Calculated properties

Task: estimate the r2SCAN+rVV10 result for a C atom (in a molecule with no bond to the surface; bonded to 3 H and N; one of 3 alike) of intact adsorbed NMe3 on amorphous SiO₂ with 4.1 OH groups/nm² (surface coverage 0.69 nm⁻²) (remark: one small patch, and a learned potential made the glass; the surface is metastable, as it has a lower form; at best metastable, as a reacted form is lower).
Answer: smallest bond length d(C–H) 1.09 Å, maximum C–H bond length 1.10 Å, d(C–N) 1.47 Å and height h above the top non-H atom of the adsorbate-free slab 1.8 Å

Task: estimate the r2SCAN+rVV10 result for a C atom (bonded to 3 H and B; C-B 1.61 Å) of intact adsorbed BMe3 on amorphous Al₂O₃ with 7.2 OH groups/nm² (surface coverage 0.90 nm⁻²) (remark: one small patch, and a learned potential made the glass; the surface is metastable, as it has a lower form).
Answer: smallest bond length d(C–H) 1.09 Å, maximum C–H bond length 1.10 Å and height h above the top non-H atom of the adsorbate-free slab 2.0 Å

Task: estimate the r2SCAN+rVV10 result for a C atom (bonded to 3 H and C; C-C 1.52 Å) of intact adsorbed ZnEt2 on bare Mo(110) surface (surface coverage 0.89 nm⁻²) (remark: at best metastable, as a reacted form is lower).
Answer: smallest bond length d(C–H) 1.09 Å, maximum C–H bond length 1.12 Å and height h above the top non-H atom of the adsorbate-free slab 2.8 Å

Q: What does r2SCAN+rVV10 give for a C atom (bonded to 2 H, O and C) of intact adsorbed EtOH on bare Ru(0001) surface (surface coverage 0.99 nm⁻²)?
A: The smallest bond length d(C–H) is 1.09 Å, the maximum C–H bond length is 1.10 Å, the d(C–O) is 1.45 Å, the bond length d(C-C) is 1.50 Å and the height h above the top non-H atom of the adsorbate-free slab is 3.1 Å.

Q: What does r2SCAN+rVV10 give for a C atom (bonded to 3 H and Al, and to Hf of the surface; one of 2 alike) of intact adsorbed AlMe3 on hydroxylated monoclinic HfO₂ (1̄11) facet with 2.3 terminal OH and 2.3 μ-OH groups per nm² (surface coverage 0.76 nm⁻²)?
A: The smallest bond length d(C–H) is 1.09 Å, the maximum C–H bond length is 1.10 Å, the d(C–Al) is 2.08 Å, the carbon–hafnium bond distance to the surface is 2.56 Å and the height h above the top non-H atom of the adsorbate-free slab is 0.7 Å.

Q: What does r2SCAN+rVV10 give for a C atom (bonded to 3 H and C) of intact adsorbed Pt(MeCp)Me3 on Ir(111)-(2×2)-O (θ = 1/4, fcc sites) (surface coverage 0.98 nm⁻²)?
A: The smallest bond length d(C–H) is 1.09 Å, the maximum C–H bond length is 1.10 Å, the bond length d(C-C) is 1.48 Å and the height h above the top non-H atom of the adsorbate-free slab is 2.9 Å.